First-principles data

Calculations on Ni3PtSe8 (R-3m) with r2SCAN+rVV10 yield an E$_{form}$ of -0.33 eV per atom.